First-principles data

| crystal | space group | case | method | remark | result |
|---|---|---|---|---|---|
| Ge1 Ir1 Ru3 Si2 Zr2 | Amm2 | - | HSEsol | doubtful: the average over energy may be far from the value at the Fermi level itself, and can even change the other way | density of states within about 0.2 eV of the Fermi level 0.303 states/eV per atom |
| B1 Pd3 Sr1 | Imma | - | HSE06 hybrid DFT | - | density of states within about 0.2 eV of the Fermi level 0.223 states/eV per atom; shear modulus (Hill average) 34.08 GPa; Young's modulus (Hill average) 90.45 GPa; Poisson's ratio (Hill average) 0.327; longitudinal speed of sound in a polycrystal 4.180 km/s; transverse speed of sound in a polycrystal 2.119 km/s |
| ScSiSe3 | Cmc21 | - | MS-B86bl | - | density of states within about 0.2 eV of the Fermi level 0.188 states/eV per atom |
| Ta5 V2 | I4/mmm | in the unit cell of Zr2Ta5 | r2SCAN meta-GGA | - | density of states within about 0.2 eV of the Fermi level 1.577 states/eV per atom |